DFT results

DFT (r2SCAN) predicts that rhombohedral MgZnO2 (10-17) (R-3m) (half a plane of Zn termination above O) has a calculated surface bandgap E_g of 2.56 eV.
DFT (r2SCAN) gives alpha-La2WO6 (0 1 0) (O termination above 2 O) a calculated surface bandgap E_g of 3.31 eV.